DFT results

Compound; Case; Method; Remark; Result
electron-impact dissociative attachment of BO(OH) gas forming B(OH) and O⁻; -; ωB97M-V//ωB97X-D3(BJ); not checked against measurements; thermodynamic threshold energy at 0 K 6.16 eV
Ru(cyclo[CCHCHCHCH]) adsorbed on Ru(0001); -; rev-vdW-DF2; -; "net charge of the adsorbed species by Bader analysis -0.41 e; work-function difference between the surface with and without the adsorbate, one adsorbate per 1.02 nm² -0.92 eV; highest harmonic wavenumber of the adsorbate 3102 cm-1"
N_O defect at the (11-20) 180° domain wall in R3c LiNbO3; Y wall, q = -1, defect at rhombohedral fractional coordinates (0.875, 0.25, 0.625) of the non-polar parent, wall area per defect 82 Å²; r2SCAN on r2SCAN+rVV10 geometries; "not checked against measurements; uncorrected for its images' field, which can attract the wall"; "ΔE‡ of the domain-wall step through the defect, easier direction 0.185 eV; domain-wall step barrier through the defect, harder direction 0.189 eV; overall DW propagation barrier across the defect site (easier direction) 0.296 eV; E_a for domain-wall motion past the defect (overall, hard direction) 0.297 eV"
Si at the Mo(110)/TaN(0001) coincidence interface with Ta-terminated WC-type TaN; Γ = 1/1.05 atoms/nm², 15:14 interface supercell, twisted by 0.4°, TaN lattice strained 1.4% and -0.7%; RPBE; "not checked against measurements; an idealized interface, with no sites tried inside the TaN"; min E_seg vs. substitutional solute in bulk Mo (E_seg < 0: segregation favored) -0.35 eV